First-principles data

According to SCAN, Cd₂SeTe (space group R3m, #160) (remark: doubtful: it includes the strain energy of another functional's geometry) has an E_f of -0.57 eV/atom.
According to DFT-LDA, Ga₆N₅P (space group P3m1, #156) (remark: doubtful: it includes the strain energy of another functional's geometry) has an E_f of -0.60 eV/atom.